DFT results

Task: estimate the r²SCAN result for monoclinic SnAlPt2 [P21/m, no. 11].
Answer: volume 18.0 A^3/atom

Task: estimate the r²SCAN result for cubic UCeRb2O6 [Fm-3m, no. 225].
Answer: volume 16.5 A^3/atom

Q: What does r²SCAN give for monoclinic Cs2As2OF10 [P21/m, no. 11]?
A: The volume is 17.6 A^3/atom.

Task: estimate the r²SCAN result for tetragonal AlRbSi [P4/nmm, no. 129].
Answer: volume 27.1 A^3/atom

Q: What does r²SCAN give for monoclinic BiGa2Pd8 [C2/m, no. 12]?
A: The volume is 15.9 A^3/atom.

Q: What does r²SCAN+rVV10 give for Tl2USe2S2 [Immm]?
A: The volume is 27.7 A^3/atom.

Q: What does r²SCAN+rVV10 give for MgPuBr4 [P2/m]?
A: The volume is 29.7 A^3/atom.

Task: estimate the r²SCAN result for Ru2Be3 [P4/mbm].
Answer: volume 9.9 A^3/atom